the reactant complex of the gas-phase reaction HfCpCl3 + SiH(NH2)3 → HfHCl3 + Si(NH2)3(cyclo[CHCHCHCHCH]), singlet; second reactant: a molecular model of a hydride on nitride; surface modeled: silicon nitride
functional: ωB97M-V//ωB97X-D3(BJ)
remark: not checked against measurements
relative enthalpy at 298 K (vs. separated reactants): -69.0 kJ/mol

gaseous Hf(Si(OSiH3)3)Cp2Cl
functional: ωB97X-D3(BJ)
total dipole moment: 4.59 D